First-principles data

A pair made of an interstitial carbon atom and a substitutional gold atom (C_{i}–Au_{Si}) in Si-I (N↑ − N↓ equivalent to 1 μB at q = 0 and 0 μB at q = -1) was studied in HSE06 (remark: the spin is unsure; the same atoms are lower as another defect; may be a broken-symmetry spin state), where its mass-weighted displacement ΔQ between the charge states (0/-1) equals 1.32 amu^½ Å and its largest displacement of an atom between the charge states (0/-1) equals 0.09 Å. Within DD-r2SCAN, Mg on Al's site in wurtzite AlN [P63mc] (net spin 1 μB at charge 0 and 0 μB at charge -1) is found to have a mass-weighted displacement ΔQ between the charge states (0/-1) of 1.25 amu^½ Å and a largest displacement of an atom between the charge states (0/-1) of 0.15 Å.